Simulation summary

| compound | functional | remark | result |
|---|---|---|---|
| I$\bar{4}$2m Zr$_3$GeO$_8$(101)/R$\bar{3}$m Ba$_3$V$_2$O$_8$(01$\bar{1}$2) heterojunction | r2SCAN+rVV10 with HSE06 band edges | - | valence band step from Ba$_3$V$_2$O$_8$ to Zr$_3$GeO$_8$ 0.39 eV; conduction band step from Ba$_3$V$_2$O$_8$ to Zr$_3$GeO$_8$ 0.76 eV |
| R-3m CaCN2(01-12) on P63/mmc BN(0001) | r2SCAN+rVV10 with HSE06 band edges | - | valence band step from BN to CaCN$_2$ 1.49 eV; conduction band step from BN to CaCN$_2$ 0.83 eV |
| Fm$\bar{3}$m Li$_2$Se(110)/Pm$\bar{3}$m SrMnO$_3$(110) heterojunction | r2SCAN+rVV10 with HSE06 band edges | - | valence band step from SrMnO$_3$ to Li$_2$Se 0.90 eV; conduction band step from SrMnO$_3$ to Li$_2$Se 2.63 eV |
| Fm$\bar{3}$m TbN(100)/Pnma CaH$_2$(100) heterojunction | r2SCAN+rVV10 with HSE06 band edges | 4f levels left out | valence band step from CaH$_2$ to TbN 1.31 eV; conduction band step from CaH$_2$ to TbN -2.09 eV |
| F$\bar{4}$3m AlSb(100)/Pbcn CaB$_2$O$_4$(101) heterojunction | r2SCAN+rVV10 with HSE06 band edges | - | valence band step from CaB$_2$O$_4$ to AlSb 3.32 eV; conduction band step from CaB$_2$O$_4$ to AlSb -2.34 eV |
| R$\bar{3}$ CaPtF$_6$(12$\bar{3}$2)/P6$_3$/mmc BN(0001) heterojunction | r2SCAN+rVV10 with HSE06 band edges | - | valence band step from BN to CaPtF$_6$ -2.01 eV; conduction band step from BN to CaPtF$_6$ -2.88 eV |
| F$\bar{4}$3m GaSb(100)/F$\bar{4}$3m CuI(100) heterojunction, coincidence cell 2 | r2SCAN+rVV10 with dielectric-dependent hybrid r2SCAN band edges | not checked against measurements | valence band step from CuI to GaSb 0.59 eV; conduction band step from CuI to GaSb -1.77 eV |
| Fd-3m Ge(100) on Pa-3 RuTe2(100) | r2SCAN+rVV10 with HSE06 band edges | - | valence band step from RuTe$_2$ to Ge 1.17 eV; conduction band step from RuTe$_2$ to Ge 1.14 eV |
| 4H SiC(11$\bar{2}$0)/Pnma YScO$_3$(110) heterojunction | r2SCAN+rVV10 with HSE06 band edges | - | valence band step from YScO$_3$ to SiC 2.81 eV; conduction band step from YScO$_3$ to SiC -0.35 eV |
| R-3m SrZrN2(10-14) on P2/c ScTaO4(010) | r2SCAN+rVV10 with HSE06 band edges | - | valence band step from ScTaO$_4$ to SrZrN$_2$ 2.65 eV; conduction band step from ScTaO$_4$ to SrZrN$_2$ -2.00 eV |
| Fd-3m ZnFe2O4(100) on Fd-3m MgAl2O4(100) | r2SCAN+rVV10 with HSE06 band edges | - | valence band step from MgAl$_2$O$_4$ to ZnFe$_2$O$_4$ 1.41 eV; conduction band step from MgAl$_2$O$_4$ to ZnFe$_2$O$_4$ -2.97 eV |
| P2$_1$/m ZrS$_3$(001)/P$\bar{1}$ HfZrO$_4$(001) [baddeleyite (001)] heterojunction | r2SCAN+rVV10 with HSE06 band edges | - | valence band step from HfZrO$_4$ to ZrS$_3$ 1.38 eV; conduction band step from HfZrO$_4$ to ZrS$_3$ -2.02 eV |
| R-3m KSmS2(10-14) on Pnnm In4Te3(010) | r2SCAN+rVV10 with HSE06 band edges | 4f levels left out | valence band step from In$_4$Te$_3$ to KSmS$_2$ -1.94 eV; conduction band step from In$_4$Te$_3$ to KSmS$_2$ 0.68 eV |
| Pna2$_1$ BeSiN$_2$(100)/Fm$\bar{3}$m Mg$_2$Sn(111) heterojunction | r2SCAN+rVV10 with HSE06 band edges | - | valence band step from Mg$_2$Sn to BeSiN$_2$ -3.08 eV; conduction band step from Mg$_2$Sn to BeSiN$_2$ 3.38 eV |
| Ia$\bar{3}$ Lu$_2$O$_3$(100)/Cmcm Gd$_3$NbO$_7$(010) heterojunction | r2SCAN+rVV10 with HSE06 band edges | 4f levels left out | valence band step from Gd$_3$NbO$_7$ to Lu$_2$O$_3$ -0.84 eV; conduction band step from Gd$_3$NbO$_7$ to Lu$_2$O$_3$ 0.62 eV |
| I41/a SrZnF4(001) on I-42d ZnGeP2(100) | r2SCAN+rVV10 with HSE06 band edges | - | valence band step from ZnGeP$_2$ to SrZnF$_4$ -6.48 eV; conduction band step from ZnGeP$_2$ to SrZnF$_4$ -0.69 eV |
| Pnma SrZrO$_3$(001)/Pnma YScO$_3$(001) heterojunction | r2SCAN+rVV10 with HSE06 band edges | - | valence band step from YScO$_3$ to SrZrO$_3$ -0.59 eV; conduction band step from YScO$_3$ to SrZrO$_3$ -1.59 eV |
| Aea2 Si2CN4(100) on P21/c La2SiO5(010) | r2SCAN+rVV10 with HSE06 band edges | - | valence band step from La$_2$SiO$_5$ to Si$_2$CN$_4$ 0.76 eV; conduction band step from La$_2$SiO$_5$ to Si$_2$CN$_4$ 0.29 eV |
| Pnma BaCO$_3$(101)/P2$_1$/m ZrSe$_3$(001) heterojunction | r2SCAN+rVV10 with HSE06 band edges | - | valence band step from ZrSe$_3$ to BaCO$_3$ -0.63 eV; conduction band step from ZrSe$_3$ to BaCO$_3$ 4.69 eV |
| P4$_2$/nmc ZrO$_2$(001)/F$\bar{4}$3m TiNiSn(100) heterojunction | r2SCAN+rVV10 with HSE06 band edges | - | valence band step from TiNiSn to ZrO$_2$ -3.99 eV; conduction band step from TiNiSn to ZrO$_2$ 1.11 eV |
| P$\bar{4}$m2 InGaP$_2$(001) [zincblende (100)]/F$\bar{4}$3m GaP(100) heterojunction, coincidence cell 2 | HSE06 hybrid DFT | not checked against measurements | valence band step from GaP to InGaP$_2$ 0.10 eV; conduction band step from GaP to InGaP$_2$ -0.32 eV |
| R$\bar{3}$ CrI$_3$(0001)/Fm$\bar{3}$m Rb$_2$Te(111) heterojunction | r2SCAN+rVV10 with HSE06 band edges | - | valence band step from Rb$_2$Te to CrI$_3$ -0.81 eV; conduction band step from Rb$_2$Te to CrI$_3$ -1.86 eV |
| F$\bar{4}$3m ZnS(100)/I$\bar{4}$2d ZnSiAs$_2$(100) heterojunction, coincidence cell 3 | r2SCAN+rVV10 with HSE06 band edges | not checked against measurements | valence band step from ZnSiAs$_2$ to ZnS -1.10 eV; conduction band step from ZnSiAs$_2$ to ZnS 0.61 eV |
| Amm2 BaTiO$_3$(010)/P2$_1$3 ZrOS(110) heterojunction | r2SCAN+rVV10 with HSE06 band edges | - | valence band step from ZrOS to BaTiO$_3$ -1.94 eV; conduction band step from ZrOS to BaTiO$_3$ -1.90 eV |
| R$\bar{3}$ ZnPdF$_6$(01$\bar{1}$2)/R$\bar{3}$c Ga$_2$O$_3$(01$\bar{1}$2) heterojunction | r2SCAN+rVV10 with HSE06 band edges | - | valence band step from Ga$_2$O$_3$ to ZnPdF$_6$ -0.60 eV; conduction band step from Ga$_2$O$_3$ to ZnPdF$_6$ -1.33 eV |
| Imma Ca3GeO(100) on R-3c AlF3(10-14) | r2SCAN+rVV10 with HSE06 band edges | - | valence band step from AlF$_3$ to Ca$_3$GeO 8.75 eV; conduction band step from AlF$_3$ to Ca$_3$GeO -1.39 eV |
| I4/mmm Ba$_2$ZrO$_4$(001)/I$\bar{4}$2m Ag$_2$BaGeS$_4$(001) heterojunction | r2SCAN+rVV10 with HSE06 band edges | - | valence band step from Ag$_2$BaGeS$_4$ to Ba$_2$ZrO$_4$ -1.15 eV; conduction band step from Ag$_2$BaGeS$_4$ to Ba$_2$ZrO$_4$ 1.83 eV |
| Pna2$_1$ CdP$_2$(100)/Pnma NdGaO$_3$(100) heterojunction | r2SCAN+rVV10 with HSE06 band edges | 4f levels left out | valence band step from NdGaO$_3$ to CdP$_2$ 2.87 eV; conduction band step from NdGaO$_3$ to CdP$_2$ -0.68 eV |
| P4$_2$/mnm GeO$_2$(110)/Ibam SiSe$_2$(010) heterojunction | r2SCAN+rVV10 with HSE06 band edges | - | valence band step from SiSe$_2$ to GeO$_2$ -2.87 eV; conduction band step from SiSe$_2$ to GeO$_2$ -1.77 eV |
| I$\bar{4}$2d CdSnAs$_2$(101)/I$\bar{4}$2d AgGaTe$_2$(101) heterojunction, coincidence cell 2 | HSE06 hybrid DFT | this method missed its lab check | valence band step from AgGaTe$_2$ to CdSnAs$_2$ 0.29 eV; conduction band step from AgGaTe$_2$ to CdSnAs$_2$ -0.59 eV |
| I$\bar{4}$2d ZnSiAs$_2$(100)/F$\bar{4}$3m GaP(100) heterojunction, coincidence cell 2 | r2SCAN+rVV10 with dielectric-dependent hybrid r2SCAN band edges | not checked against measurements | valence band step from GaP to ZnSiAs$_2$ 0.39 eV; conduction band step from GaP to ZnSiAs$_2$ -0.15 eV |
| P$\bar{3}$1m CaSb$_2$O$_6$(11$\bar{2}$0)/I$\bar{4}$2d CuBS$_2$(103) heterojunction | r2SCAN+rVV10 with HSE06 band edges | - | valence band step from CuBS$_2$ to CaSb$_2$O$_6$ -3.39 eV; conduction band step from CuBS$_2$ to CaSb$_2$O$_6$ -1.33 eV |